{"formula": "Si86C14 glass (density 2.431 g/cm³)", "xc": "r²SCAN+rVV10", "remark": "a learned potential made the glass", "Young's modulus [GPa]": 133.357, "average bond length [Å]": 2.244, "formation energy per atom [eV per atom]": 0.278, "pressure P [GPa]": -1.637}
{"formula": "amorphous C46Si24H19N11 at 2.777 g/cm³", "xc": "r²SCAN+rVV10", "remark": "a learned potential made the glass", "Young's modulus [GPa]": 272.313, "CN_avg": 3.662, "average bond length [Å]": 1.720, "formation energy per atom [eV per atom]": 0.053, "pressure P [GPa]": 9.581}
{"formula": "C64H36 glass (density 2.627 g/cm³)", "xc": "r²SCAN+rVV10", "remark": "a learned potential made the glass", "Young's modulus [GPa]": 455.142, "CN_avg": 3.766, "average bond length [Å]": 1.499, "formation energy per atom [eV per atom]": 0.317, "pressure P [GPa]": 29.931}
{"formula": "Si50N35H15 glass (density 2.273 g/cm³)", "xc": "r²SCAN+rVV10", "remark": "a learned potential made the glass", "Young's modulus [GPa]": 121.088, "CN_avg": 3.534, "average bond length [Å]": 1.929, "formation energy per atom [eV per atom]": -0.533, "pressure P [GPa]": -3.444}
{"formula": "Si78N16C6 glass (density 2.216 g/cm³)", "xc": "r²SCAN+rVV10", "remark": "a learned potential made the glass", "Young's modulus [GPa]": 112.586, "average bond length [Å]": 2.184, "formation energy per atom [eV per atom]": 0.025, "pressure P [GPa]": -4.975}
{"formula": "Si57C43 glass (density 2.589 g/cm³)", "xc": "r²SCAN+rVV10", "remark": "a learned potential made the glass", "Young's modulus [GPa]": 213.096, "average bond length [Å]": 1.993, "formation energy per atom [eV per atom]": 0.227, "pressure P [GPa]": -8.797}
{"formula": "C61B39 glass (density 2.455 g/cm³)", "xc": "r²SCAN+rVV10", "remark": "a learned potential made the glass", "Young's modulus [GPa]": 314.315, "CN_avg": 3.700, "average bond length [Å]": 1.574, "formation energy per atom [eV per atom]": 0.431, "pressure P [GPa]": 3.001}
{"formula": "amorphous C72H28 at 2.498 g/cm³", "xc": "r²SCAN+rVV10", "remark": "a learned potential made the glass", "Young's modulus [GPa]": 380.381, "CN_avg": 3.511, "average bond length [Å]": 1.491, "formation energy per atom [eV per atom]": 0.328, "pressure P [GPa]": 15.869}
{"formula": "B47Si29N16H8 glass (density 2.179 g/cm³)", "xc": "r²SCAN+rVV10", "remark": "a learned potential made the glass", "Young's modulus [GPa]": 146.098, "CN_avg": 4.292, "average bond length [Å]": 1.871, "formation energy per atom [eV per atom]": -0.089, "pressure P [GPa]": -2.208}
{"formula": "Si89H11 glass (density 2.354 g/cm³)", "xc": "r²SCAN+rVV10", "remark": "a learned potential made the glass", "Young's modulus [GPa]": 109.437, "average bond length [Å]": 2.338, "formation energy per atom [eV per atom]": 0.266, "pressure P [GPa]": 3.296}
{"formula": "Si64B36 glass (density 2.259 g/cm³)", "xc": "r²SCAN+rVV10", "remark": "a learned potential made the glass", "Young's modulus [GPa]": 128.745, "CN_avg": 4.553, "average bond length [Å]": 2.132, "formation energy per atom [eV per atom]": 0.316, "pressure P [GPa]": -3.169}
{"formula": "amorphous N27Si27C26H20 at 2.617 g/cm³", "xc": "r²SCAN+rVV10", "remark": "a learned potential made the glass", "Young's modulus [GPa]": 215.686, "CN_avg": 3.479, "average bond length [Å]": 1.725, "formation energy per atom [eV per atom]": -0.414, "pressure P [GPa]": 0.774}